Computed values

Q: What does r2SCAN give for As on Si's site next to C on O's site in alpha-quartz SiO2 (P3221) (charge 0, C1 symmetry, local vibrational mode: the highest of 2, mainly a stretch of O-C)?
A: The kinetic energy distribution (KED) fraction for the C atom in the defect is 0.49, the squared amplitude of the normalised mass-weighted eigenvector on one O atom at a distance of 1.36 Å from the defect C is 0.39 and the angle between the c axis and the displacement of the defect C atom is 51 degrees.